* (101) face of low cristobalite (SiO$_2$) bearing 4.9 F atoms per nm², etch step (*O)SiF3 + COF2(g) → *OCOF + SiF4(g) (COF2 breaking the last Si-O back bond; once the site has reacted with 2 HF), in-plane cell area of 1.63 nm²: RPBE//r²SCAN+rVV10 (remark: not checked against measurements; a better way to the gas may need less) desorption energy of the gaseous product -0.20 eV
* hydroxylated monoclinic HfO2(-111), with 2.3 terminal OH and 2.3 bridging OH per nm², reaction O-Hf(C5H5)(NMe2)2* + H2O → O-Hf(C5H5)(NMe2)(OH)* + HNMe2 (co-reactant's ligand exchange; following O-H* + HfCp(NMe2)3 → O-Hf(C5H5)(NMe2)2* + HNMe2; the grafted Hf is bonded to two O of the surface), 1.31 nm² cell: rev-vdW-DF2//r²SCAN+rVV10 (remark: not checked against measurements; includes a rearrangement after desorption) desorption energy of the gaseous product -1.05 eV
* biaxially strained Cl-covered Si(001)-(2×1), ε = −1.5%, reaction SiH4(g) + Cl* → H* + SiH3Cl(g) (exchange with a surface group; the two bonds swap partners) at a surface Si atom, surface supercell of 2.29 nm²: HSE06-D3(BJ)//r²SCAN+rVV10 (remark: not checked against measurements; includes a rearrangement after desorption) desorption energy of the gaseous product -0.09 eV
* Mo(110) with 3.6 F per nm² on its terrace, etch step *MoO2F + *F → MoO2F2(g) (the Mo is an adatom, and takes F from the terrace), 1.12 nm² cell: RPBE//r²SCAN+rVV10 (remark: not checked against measurements) desorption energy of the gaseous product 2.22 eV, desorption energy of the gaseous product (from its lowest adsorbed form found) 2.48 eV
* clean β-Si$_3$N$_4$(0001) surface, etch step *NH2 + *NH → *N + NH3(g) (NH3 forming from NH2 and a neighbouring NH; once the site has reacted with 3 HF), cell area 1.50 nm²: rev-vdW-DF2//r²SCAN+rVV10 (remark: not checked against measurements; the surface is metastable, as it has a lower form) desorption energy of the gaseous product 2.16 eV
* biaxially strained H-covered Ge(001)-(2×1), ε = −1.5%, reaction H* + H* → H2(g) (recombinative desorption; both atoms leave one Ge atom) with both atoms from the first of two neighbouring top atoms that aren't dimerised (GeH-H and GeH-H), surface supercell of 2.48 nm²: ωB97M-V//r²SCAN+rVV10 with a CCSD(T) cluster correction (remark: not checked against measurements; includes a rearrangement after desorption) desorption energy of the gaseous product -0.12 eV
* clean (110) surface of IrO$_2$, etch step *Ir + *OH + HCl(g) → *Ir-Cl + H2O(g) (HCl turning OH into H2O; once the site has reacted with 1 HCl), cell area 1.20 nm²: RPBE//r²SCAN+rVV10 (remark: not checked against measurements; a better way to the gas may need less; its electronic state is in doubt) desorption energy of the gaseous product 1.53 eV
* AlN(10-10), with one NH2 on each top Al and one H on each top N, reaction N-H* + AlMe3 → N-AlMe2* + CH4 (first ligand exchange), 0.93 nm² cell: HSE06-D3(BJ)//r²SCAN+rVV10 (remark: not checked against measurements; includes a rearrangement after desorption; other bonds change too) desorption energy of the gaseous product -0.05 eV